Simulation summary

mBEEF run on rhombohedral Y2GeS (R-3m, no. 166) finished: density of electronic states g(E) within roughly 0.2 eV on either side of the Fermi level = 0.194 states/eV per atom, average vF = 4.921 10⁵ m/s